Computed values

An isolated sheet of BiSb3Te6 (+0.5% in-plane biaxial strain) was studied in PET-OMat-S (machine-learned potential), where its energy relative to the unstrained cell equals 0.337 meV/atom and its mean in-plane stress, positive in tension equals 0.321 N/m.